Within SevenNet-l3i5 (machine-learned potential), potassium tetratitanate (K<sub>2</sub>Ti<sub>4</sub>O<sub>9</sub>) (space group C2/m) (-1.2% uniaxial deformation along [010]) is found to have a ΔE vs. the undeformed cell of 0.965 meV atom⁻¹ and a uniaxial stress σ (positive in tension) of -1.860 GPa.
Ba6SnO8 (space group Fm-3m) (-3% biaxial strain in the (001) plane) was studied in DFT (PBEsol) (remark: doubtful: two programs disagree under PBEsol), where its ΔE vs. the undeformed cell equals 20.56 meV atom⁻¹.
InAl<sub>2</sub>Cu<sub>4</sub>BS<sub>8</sub> (space group C2) ((001) in-plane biaxial strain of +1%, no out-of-plane cell relaxation) was studied in PET-OMAD-S (machine-learned potential), where its ΔE vs. the undeformed cell equals 2.181 meV atom⁻¹ and its mean biaxial stress (tension positive) equals 1.951 GPa.
Within PET-MAD-S 1.6 (machine-learned potential), gahnite (zinc aluminate) ((111) in-plane biaxial strain of +3.6%, no out-of-plane cell relaxation) is found to have a ΔE vs. the undeformed cell of 34.10 meV atom⁻¹ and a mean biaxial stress (tension positive) of 14.99 GPa.
Within SOGGA, BiAlS (space group Cmc2<sub>1</sub>) (-2% biaxial strain parallel to (001)) (remark: doubtful) is found to have a ΔE vs. the undeformed cell of 6.448 meV atom⁻¹.
Within SevenNet-l3i5 (machine-learned potential), La2TaNbO8 (space group C2) (+1.6% biaxial strain in the (100) plane) is found to have a ΔE vs. the undeformed cell of 2.508 meV atom⁻¹ and a mean biaxial stress (tension positive) of 1.394 GPa.
niobium digermanide (NbGe<sub>2</sub>) (space group I4/mmm) (-0.75% biaxial strain parallel to (001)) was studied in MACE-MPA-0 (machine-learned potential), where its ΔE vs. the undeformed cell equals 1.671 meV atom⁻¹ and its mean biaxial stress (tension positive) equals -2.164 GPa.
Within PET-OMat-S (machine-learned potential), Sr<sub>2</sub>Si<sub>3</sub> (space group Cmcm) (-2.4% biaxial strain parallel to (001)) is found to have a ΔE vs. the undeformed cell of 5.148 meV atom⁻¹ and a mean biaxial stress (tension positive) of -1.425 GPa.
Within MEAM (force field), Ni<sub>2</sub>Co (space group C2/m) (ε = -3% along [010], all other strain components zero) is found to have a ΔE vs. the undeformed cell of 8.933 meV atom⁻¹ and a uniaxial stress σ (positive in tension) of -8.888 GPa.
Hg4Zn4SeSTe6 (space group P1) (+2.4% biaxial strain in the (001) plane) was studied in DFT (r2SCAN), where its ΔE vs. the undeformed cell equals 8.286 meV atom⁻¹ and its mean biaxial stress (tension positive) equals 1.849 GPa.
HgZnMg<sub>2</sub>Se<sub>4</sub> (space group Cm) (-2% uniaxial deformation along [100]) was studied in MACE-MPA-0 (machine-learned potential), where its ΔE vs. the undeformed cell equals 2.128 meV atom⁻¹ and its uniaxial stress σ (positive in tension) equals -1.243 GPa.
cubic potassium hexafluoroaluminate (-2% biaxial strain parallel to (001)) was studied in SevenNet-l3i5 (machine-learned potential), where its ΔE vs. the undeformed cell equals 4.186 meV atom⁻¹ and its mean biaxial stress (tension positive) equals -2.152 GPa.